We ran r2SCAN+rVV10 on Bi2Mg10Te7 [Cmc21] and found that its volume is 32.6 Å^3/atom.